Formula & Space group & Theory & Result \\
\hline
Ti$_3$ZnGa$_2$ & P4/mmm & r2SCAN meta-GGA & maximum sphere-projected spin moment 0.83 μ_B \\
C18H24N2O4 & P-1 & r²SCAN+rVV10 shifted to the HSE06 gap & absorption threshold for vertical transitions at α = 1 μm⁻¹ 5.74 eV; computed energy difference ΔE (absorption onset minus band gap) 0.37 eV; absorption threshold for vertical transitions at α = 10 μm⁻¹ 5.91 eV; α$_{direct}$ at λ = 589 nm 0.00 per μm; theoretical maximum power conversion efficiency of a 0.5 μm thick solar cell from direct absorption 0.0 % \\
TaNbWMo$_3$ & P2$_1$/m & r2SCAN meta-GGA & interband imaginary permittivity ε″ at 3 eV 20; interband imaginary permittivity ε″ at 5 eV 21 \\
TbBr$_2$Cl & C2/m & r²SCAN+rVV10 & formation energy from the elements -2.3 eV per atom \\
BaCaSn4 & F-43m & r2SCAN meta-GGA & average volume per atom 31 Å^3/atom \\
KBaB$_5$O$_9$ & P2$_1$/c & r²SCAN shifted to the HSE06 gap & absorption threshold for vertical transitions at α = 1 μm⁻¹ 7.27 eV; computed energy difference ΔE (absorption onset minus band gap) 0.62 eV; absorption threshold for vertical transitions at α = 10 μm⁻¹ 8.21 eV; α$_{direct}$ at λ = 589 nm 0.00 per μm; theoretical maximum power conversion efficiency of a 0.5 μm thick solar cell from direct absorption 0.0 % \\
Zr$_2$CuGa$_3$ & P6$_3$/mmc & r2SCAN meta-GGA & computed band gap 0.0 eV \\
gallium sesquisulfide (Ga$_2$S$_3$) & Imm2 & r2SCAN meta-GGA & electron effective mass along a 0.21 m_e; electron effective mass m$_e$* along the c direction 0.29 m_e; electron effective mass along [010] 0.39 m_e \\
Pd2RhSb & F-43m & r2SCAN meta-GGA & average Pd Bader charge -0.17 e; average Rh Bader charge -0.25 e; average Sb Bader charge 0.60 e \\
CsCl3 & Pnma & r2SCAN meta-GGA & r2SCAN E$_g$ w/o SOC 2.85 eV \\
GaSI & Pca2$_1$ & r²SCAN + SOC & VB spin splitting 25 meV; α (VB spin splitting) 0.32 eV Å; magnitude of the conduction-band spin splitting 0.00 meV; CB spin-splitting coefficient α 0.16 eV Å \\
Ca$_2$SbS & R-3m & r²SCAN+rVV10 & unscreened Drude plasma energy 3.72 eV; lowest principal unscreened plasma frequency 0.18 eV; energy of the lowest-lying plasmon 2.36 eV; interband threshold energy E$_{ib}$ 0.71 eV; width of the transparent window on the high-energy side of the plasmon 0.00 eV; solar absorptivity of the opaque material 56 % \\